Simulation summary

Task: estimate the DFT-r2SCAN result for Ru3Pt (P-6m2).
Answer: number of 4d electrons per ruthenium atom in filled states 7.1, mean energy of the filled ruthenium 4d states measured from the Fermi level -3.33 eV, number of 5d electrons per platinum atom in filled states 8.8 and mean energy of the filled platinum 5d states measured from the Fermi level -4.00 eV

Q: What does DFT-r2SCAN give for Sc3Se2S2 (C2/m)?
A: The number of 3d electrons per scandium atom in filled states is 1.7, the number of 4p electrons per selenium atom in filled states is 4.8, the mean energy of the filled selenium 4p states measured from the Fermi level is -4.35 eV, the number of 3p electrons per sulfur atom in filled states is 4.8 and the mean energy of the filled sulfur 3p states measured from the Fermi level is -4.28 eV.